ordered Ga0.25Al0.75Sb (11-20) (R3m), film thickness 11.0 Å; GGA-PBE; ionization potential: 4.74 eV
NiPd intermetallic (P-3m1), copper substitutional on palladium (next to 3 Ni and 9 Pd), Cu doping level: 16.7%; GGA-PBE; density of states within about 0.4 eV of the Fermi energy: 1.418 states/eV per atom; degree of spin polarisation around E_F: -50.09 %; net spin magnetic moment per cell: 4.894 μ_B; maximum local spin moment: 0.776 μ_B
Li5CuCl6 (P3m1), Cd substituting for Li (site 2 of 5), 1 in 15; RPBE (remark: doubtful: it includes the strain energy of another functional's geometry); substitution energy: 3.31 eV
vanadium tin sulfide VSnS4 (P2/m), two-dimensional (2D) nanosheet, 1-layer-thick film; LDA (remark: doubtful: it includes the strain energy of another functional's geometry); ΔH_f: -0.67 eV atom⁻¹
manganese selenide MnSe (P-3m1), neutral interstitial oxygen atom, supercell of 36 atoms, under selenium-rich conditions; GGA-PBE (remark: doubtful: it includes the strain energy of another functional's geometry); E_form: 0.35 eV
ordered Hf0.75Ti0.25C (Cmmm), manganese substitutional on titanium, 1/4 substitution; GGA-PBEsol (remark: doubtful); density of states within about 0.4 eV of the Fermi energy: 0.175 states/eV per atom; net spin magnetic moment per cell: 2.587 μ_B; maximum local spin moment: 2.347 μ_B
lutetium niobium sulfide LuNbS6 (Pm), two-dimensional (2D) nanosheet, 2-layer; PBE+D3(BJ); ⟨d_NN⟩: 2.311 angstrom; separation of the outermost nuclei along the surface normal: 15.17 angstrom; mean interlayer d-spacing: 9.018 angstrom
β-Y2Si2O7; HSE06@PBE; theoretical minimum vertical band gap: 6.583 eV
Mn2Al5 intermetallic (P4/mbm), (1 0 0) surface, film thickness 13.2 Å; GGA-PBEsol; density of states within about 0.2 eV of the Fermi energy: 0.585 states/eV per atom; degree of spin polarisation around E_F: -28.61 %; maximum local spin moment: 2.817 μ_B
Pt3Au (C2/c), (001) surface, 6.9 Å film; GGA-PBE; work function Φ: 5.79 eV
Nb2S2SeTe (P3m1); PBE+D3(BJ); cell parameter a: 3.393 angstrom; lattice parameter c: 12.46 angstrom
MnPd2Li intermetallic (Fm-3m), bismuth substitutional on lithium, 1/8 substitution; r²SCAN; density of states within about 0.4 eV of the Fermi energy: 0.302 states/eV per atom; degree of spin polarisation around E_F: -9.17 %; maximum local spin moment: 4.153 μ_B
alpha-NaVO3 (0 0 1) (C2/c), film thickness 8.3 Å; GGA-PBEsol; E_vac − E_CBM: 3.96 eV
RbAu4In2 intermetallic (I4/mcm), strontium substitutional on rubidium, 1/4 substitution; GGA-PBEsol; density of states within about 0.4 eV of the Fermi energy: 0.344 states/eV per atom
YScInN3 (I4mm); SevenNet-0 (machine-learned potential); ΔH_f: -1.12 eV atom⁻¹
ordered W0.5Mo0.5Se1.5Te0.5 (P3m1), phosphorus substitutional on tellurium, 1/4 substitution; SevenNet-0 (machine-learned potential) (remark: doubtful: it includes the strain energy of another functional's geometry); substitution energy: -0.34 eV
Al2Cu (Pmmm), (110) surface, 6.5 Å film; MS2; density of states within about 0.2 eV of the Fermi energy: 0.402 states/eV per atom
Hf3C2N (0 0 1) (I4/mmm), film thickness 13.7 Å; PET-MAD-S 1.6 (machine-learned potential); surface energy σ: 1.93 J m⁻²
ordered Ba0.5Sr0.5Cd2P2 (C2/m); PBEsol+D3; ΔH_f: -0.65 eV atom⁻¹
ordered In0.6Ga0.4P0.8As0.2 (11-20) (R3m), film thickness 6.2 Å; GGA-PBE; ionization potential: 5.22 eV
MgCdS2, (11-20) film, about 8 Å thick ({110} on the underlying cubic axes), with Te for the outermost S; HSE06@PBE; theoretical VBM–CBM gap: 2.09 eV
Ga2NAs, thin film exposing the (11-20) face, ~7 Å thick, indexed on the ordered crystal's axes; GGA-PBEsol; ionization potential: 4.98 eV
chalcopyrite ZnGeP2, gallium substitutional on germanium, 1/8 substitution; GGA-PBEsol; theoretical widest DOS gap near the Fermi level E_F: 1.063 eV; theoretical electronic gap between occupied and empty levels: 0.000 eV; vs lab value: undoped ZnGeP2 (chalcopyrite, I-42d): band gap 2.2 eV (0 K, direct)
ordered InP0.5Sb0.5 (P3m1), neutral antimony antisite on the indium site (next to 1 P and 3 Sb), periodic cell with 36 atoms; HSE; maximum local spin moment: 0.023 μ_B
α-HGaO2 (Pnma), (010) surface, 4.5 Å film; HSE06@PBE; ionization potential: 9.86 eV
α-TiCl3, two-dimensional (2D) nanosheet, 2-layer; LDA; net spin moment: 0.25 Bohr magnetons per atom
4Hb-TaSe2 (P63/mmc), sheet, 3 layers; LDA (remark: doubtful); energy of cleavage: 0.47 J m⁻²
RbCeOSe (Pmm2), arsenic substitutional on selenium, doped with 12.5% arsenic, biaxially strained by +1.2% in the ordered crystal's own (001) plane; GGA-PBEsol; cell parameter a: 4.001 angstrom; b: 5.483 angstrom; lattice parameter c: 5.599 angstrom; average distance from the dopant site to its 2 nearest neighbors: 2.832 angstrom; per-atom volume change ΔV/V_0: 0.209 %
ordered Sn0.5Si0.5O2 (Cmmm); GGA-PBEsol; ΔH_f: -2.12 eV atom⁻¹
cobalt nickel silicide CoNi3Si8 (Pmmm), antimony substitutional on silicon (next to 4 Ni), 1/16 substitution; GGA-PBE; density of states within about 0.4 eV of the Fermi energy: 0.255 states/eV per atom
ScAlO3 (R3c), Pb substituting for Al, 25% Pb; LDA; net spin magnetic moment per cell: 1 μ_B; maximum local spin moment: 0.406 μ_B
Fe3Ni2 intermetallic, thin film exposing the (110) face, ~8 Å thick ({321} of the parent cubic lattice), outermost Fe replaced by Mn; LDA; density of states within about 0.2 eV of the Fermi energy: 1.417 states/eV per atom; degree of spin polarisation around E_F: -27.75 %; maximum local spin moment: 3.019 μ_B